PET-OMat-S (machine-learned potential) gives CoCuAl (space group F-43m) (remark: without LO-TO splitting) a highest zone-center phonon of 299 cm⁻¹.

SevenNet-0 (machine-learned potential) predicts that Au3Cd2 (space group P-3m1) (remark: without LO-TO splitting) has a highest zone-center phonon of 142 cm⁻¹.